Simulation summary

DFT (r2SCAN) gives TiNbW2N4 (Amm2) an average DOS within approximately ±0.2 eV of the Fermi level of 0.274 states/eV per atom.

MS0 gives TiGeAs (P4/nmm) an average DOS within approximately ±0.2 eV of the Fermi level of 0.372 states/eV per atom.